DFT results

monoclinic In3Au2Sb2P3 (Cm) / r2SCAN / density ρ 8.151 g/cm³ / nearest-neighbor distance averaged over all atoms 2.687 angstrom / a 13.51 angstrom / cell parameter along the b axis 3.848 angstrom / unit-cell parameter c 9.781 angstrom / conventional-cell β 120.5 degrees
tetragonal Sc2Cu2Sn (1 0 1) (P4/mbm), 4.7 Å thick / PET-MAD-S 1.6 (machine-learned potential) / surface energy σ 1.54 J m-2
orthorhombic IrNi5 (0 1 0) (Amm2), 5.1 Å thick / r2SCAN / surface energy σ 2.47 J m-2
monoclinic SrCa4Ag2 (P2_1/m) / r2SCAN / separation of the closest pair of atoms 3.074 angstrom
tetragonal Y2Ni3ZnGa4 (P-4m2), neutral zinc-on-nickel antisite defect (Zn_Ni) (4-fold site), supercell size: 30 atoms / LDA / DOS within ~0.4 eV of EF 0.579 states/eV per atom
orthorhombic RaSrCdSb2 (Cmc2_1) / PET-MAD-S 1.6 (machine-learned potential) (remark: without LO-TO splitting) / highest-frequency Γ mode without LO–TO splitting 155 1/cm
tetragonal Pu2Pt2In (P4/mbm) / r2SCAN+SOC (remark: not the ground state) / DOS within ~0.2 eV of EF 1.184 states/eV per atom / highest spin moment of any atom 4.819 μB / highest atom-resolved orbital moment mL in absolute value 1.603 μB
monoclinic Pt2Cu3 (C2/m), neutral copper monovacancy (V_Cu) (site 2 of 2), supercell size: 30 atoms, chemical potential limit: Cu-rich / r2SCAN+SOC (remark: doubtful: it includes the strain energy of another functional's geometry) / formation energy E_f 1.32 eV
orthorhombic SrYAgSTe2 (Cmcm) / PET-MAD-S 1.6 (machine-learned potential) / lowest q = 0 optical phonon frequency ν_opt (minus sign if imaginary) 50.24 1/cm
WTiO4 (P21212), (100) surface, 4.6 Å film / SOGGA (remark: doubtful: it includes the strain energy of another functional's geometry) / surface energy σ 1.35 J m-2
hexagonal Mg2Tl (10-10) (P-62m), 7.0 Å thick / rVV10+SOC / WF 3.99 eV
orthorhombic PdAgO3 (Cmmm), sulfur replacing oxygen (S_O) (3-fold site), 1 out of 18 / r2SCAN / substitution energy 1.17 eV